GGA-PBEsol predicts that Mg3ZnTi2O8 (R-3m) has an atomic volume of 10.5 Å³/atom.